Computed values

According to isotropic Eliashberg theory in r2SCAN, Hf2AlSi (Amm2) has a r2SCAN superconducting transition temperature from isotropic Eliashberg theory of 0.0 K.
At the HSE06 level, Au2MgO4 (I41/amd) shows a HSE06 lattice thermal conductivity in the a direction at 300 K from the phonon BTE of 44.03 W/m·K, a lattice thermal conductivity along the b axis at 300 K from the Boltzmann transport equation with HSE06 of 44.03 W/m·K, a component of the lattice thermal conductivity tensor along c at 300 K (DFT-HSE06, BTE) of 5.13 W/m·K, a phonon mean free path at 50% cumulative lattice thermal conductivity at 300 K (BTE, HSE06) of 85.0 nm, a mean lattice contribution to the thermal conductivity at 300 K with all elements monoisotopic (Boltzmann equation, HSE06) of 31.12 W/m·K and a fractional four-phonon scattering rate Γ_4/Γ_tot of heat-carrying phonons at 300 K from the HSE06 Boltzmann transport equation (BTE) of 9.1 %.
According to ensemble Monte Carlo (on r2SCAN's valleys corrected by HSE06), CaZn2Te3 (Cc) has a transient electron drift velocity averaged over the initial 50 nm at 100 kV/cm of 2.11 10⁷ cm/s and an electron drift velocity at 100 kV/cm of 0.63 10⁷ cm/s.
According to HSE06, silver orthovanadate (I-42m) has a theoretical E_g^dir of 2.32 eV.
According to HSE06, TaNaN2 (R-3m) has a ΔE_f of -0.97 eV per atom.
According to r2SCAN+rVV10, the Y2TeI2(0001) surface (R-3m) has a surface energy γ of 0.11 J m-2.
At the r2SCAN+rVV10 level, Sn4Mn (I4/mmm) shows a net magnetization of 0.70 Bohr magnetons per atom.
Experimentally, ZrO2 (P21/c) has a refractive index of 2.13 (monoclinic, at 589 nm) and a size of the birefringence of 0.07 (baddeleyite, greatest minus least index). At the an independent-particle absorption spectrum (r2SCAN, shifted to HSE06's gap) level, monoclinic ZrO2 (P21/c) (gap: HSE06, wavelength: 589, thickness: 500) shows a theoretical energy of the absorption threshold above the fundamental gap of 0.06 eV, a refractive index at 589 nm of 2.15 and an optical birefringence at 589 nm of 0.085.